r2SCAN+rVV10 gives YSc4Al2InN8 (Pm) (remark: doubtful: it includes the strain energy of another functional's geometry) an energy of mixing ΔE_mix (reference states: YSc4In3N8 and YSc4Al3N8, both in space group Pm) of 9.947 meV/atom.